Calculated properties

Formula; Space group; Case; Functional; Remark; Result
ScB3N4; No. 38; -; DFT (r2SCAN); -; energy of formation -0.89 eV/atom
Cu2ZnSnSeTe3; Ama2; -; PET-OMat-S (machine-learned potential); -; "shear modulus (Hill average) 20.66 GPa; Young's modulus (Hill average) 54.13 GPa; Poisson's ratio (Hill average) 0.310; longitudinal speed of sound in a polycrystal 3.620 km/s; transverse speed of sound in a polycrystal 1.900 km/s; elastic Debye temperature 208.3 K"
BaMnS2O8; No. 148; -; hybrid DFT (HSE06); -; net moment 0.42 μB/atom
Sn3Sb; No. 122; -; DFT-PBEsol; -; density of states within about 0.2 eV of the Fermi level 0.485 states/eV per atom
Mg2HfPO6; No. 146; -; SevenNet-0 (machine-learned potential); -; volume 11.8 Å³/atom
Ba2CdS3; P-3m1; -; SevenNet-0 (machine-learned potential); -; energy of formation -1.54 eV/atom
NaVN2; No. 227; -; SG4; -; volume 17.0 Å³/atom
Cs2NiTeO6; P-3m1; at 12 GPa; GW (G0W0 from r2SCAN); -; calculated band gap 3.91 eV
Rb2TiBrCl5; No. 107; under uniaxial strain of +2.25% in the [110] direction; PET-OMat-S (machine-learned potential); -; volume 31.1 Å³/atom
SrClI; No. 12; -; PBEsol+D3(BJ); without LO-TO splitting; top optical phonon 209 cm-1
SnPt2S4Se2; P3m1; +1.5% biaxial strain in the (0001) plane, other dimensions held; r2SCAN+D3(BJ); -; "energy relative to the unstrained cell 6.195 meV/atom; mean in-plane stress, positive in tension 3.158 GPa"
Sr2ZrTiN4; P4mm; -; DFT (r2SCAN); -; bulk modulus 123 GPa
WCo7; No. 225; -; hybrid DFT (HSE06); doubtful; volume 12.3 Å³/atom
Rh5TlAl4; No. 123; -; DFT (r2SCAN); -; volume 14.1 Å³/atom
Ge2CuS3; No. 164; -; DFT-PBEsol; -; density of states within about 0.2 eV of the Fermi level 0.362 states/eV per atom
MgPb3Hg2Te6; No. 5; -; hybrid DFT (HSE06); -; energy of formation -0.35 eV/atom